Crystal	Case	Method	Remark	Intrinsic coercive field from the path's steepest slope (forward) [MV/cm]	Intrinsic coercive field from the path's steepest slope (backward) [MV/cm]
polar orthorhombic HfO₂ (space group 29) with cation-site Sc at 6.25% and compensating O vacancies on 1.56% of the O sublattice	(001)-oriented film at +3% epitaxial strain, biaxial, one Hf₃₀Sc₂O₆₃ special quasirandom structure, uniform switching through the Pbcm phase, oxygen ions passing through the cation planes	PBEsol	the same calculation in r2SCAN+rVV10 missed its lab check; real films switch at far lower fields	17.2	17.0
Zn and Hf co-doped wurtzite GaN (16.7% and 16.7% of cation sites, respectively)	biaxially strained (+2%) (0001) film, single Ga₃₂Zn₈Hf₈N₄₈ SQS, coherent polarization reversal through the layered hexagonal phase	r2SCAN	the same calculation in r2SCAN+rVV10 missed its lab check; real films switch at far lower fields	24.7	24.6
polar orthorhombic HfO₂ (space group 29) with cation-site Er at 6.25% and compensating O vacancies on 1.56% of the O sublattice	(111) film with ε_xx = ε_yy = 0% in the film plane, one Hf₃₀Er₂O₆₃ SQS supercell, homogeneous reversal, former spacer layers carrying the polarization afterwards and former polar layers acting as spacers	PBEsol	the same calculation in r2SCAN+rVV10 missed its lab check; real films switch at far lower fields	14.2	11.6
wurtzite GaN with 4.17% of the anions replaced by P	stress-free conditions, Ga₄₈P₂N₄₆ computational cell, concerted polarization reversal of the whole cell via the layered hexagonal geometry	PBEsol	the same calculation in r2SCAN+rVV10 missed its lab check; real films switch at far lower fields	37.7	37.8
Sc,H-codoped polar orthorhombic Hf₀.₅Zr₀.₅O₂ (Pca2₁) with Sc on 3.12% of cation sites and H on 1.56% of anion sites	fully relaxed, one Zr₁₆Hf₁₅ScO₆₃H SQS, uniform shift-across (SA) switching path through Pbcm, O passing through the cation planes	PBEsol	the same calculation in r2SCAN+rVV10 missed its lab check; real films switch at far lower fields	15.6	15.6
Y-doped ferroelectric HfO₂ (Pca21, 6.25% cation substitution, 1.56% of O sites vacant for charge compensation) with dopants filling adjacent (001) cation planes one after another	tetragonal-phase-mediated homogeneous ferroelectric switching, Hf₃₀Y₂O₆₃ supercell, zero external stress	LDA	the same calculation in r2SCAN+rVV10 missed its lab check; real films switch at far lower fields	13.8	13.3
polar orthorhombic (Pca21) HfO2 with Sn on 6.25% of the cation sites	(111) film at -2% biaxial strain, one quasi-random Hf30Sn2O64 cell, uniform polarization reversal through the tetragonal structure	r²SCAN+rVV10	this method missed its lab check; real films switch at far lower fields	14.3	13.6
wurtzite GaN with Zn on 8.33% of the cation sites and Ti on 8.33% of the cation sites	(0001) film at +2% biaxial strain, one quasi-random Ga40Zn4Ti4N48 cell, uniform polarization reversal through the layered hexagonal structure	r2SCAN	the same calculation in r2SCAN+rVV10 missed its lab check; real films switch at far lower fields	30.1	29.6